First-principles data

* VTa2NbC4 (space group Pmm2, No. 25): PET-OMAD-S (machine-learned potential) bulk modulus K 291 GPa
* Sc2O2Se (space group I4/mmm, No. 139): GGA-PBE volume per atom 15.0 A^3/atom
* Zr2CoAg (space group Amm2), -1.5% biaxial strain in the (010) plane, other dimensions held: GGA-PBE mean NN distance 2.629 Å, shortest center-to-vertex distance in the Ag coordination polyhedron 2.755 Å, d_max from Ag to its first coordination shell 3.325 Å
* SnSi3C4 (space group P3m1, No. 156): GW (G₀W₀@PBE) calculated direct band gap 3.410 eV
* Pb3SnS4 (space group P4/mmm, No. 123), (110)-plane biaxial strain: +0.8%: DFT-LDA strain energy 1.640 meV per atom, mean in-plane stress (negative in compression) 1.288 GPa
* W2MoSi6 (space group C222, No. 21), (001)-plane biaxial strain: +3%: GGA-PBE volume per atom 14.2 A^3/atom
* TeMoO6, two-dimensional crystal: DFT-LDA (remark: doubtful) mean NN distance 1.828 Å, thickness d from the bottommost to the topmost atom 6.356 Å, lattice constant a 3.728 Å, ⟨dNN⟩ (Te site, 5-fold coordination) 1.918 Å
* AgSbTi2O6 (space group R3, No. 146): GGA-PBEsol hole conductivity effective mass (directional harmonic mean) 1.519 mₑ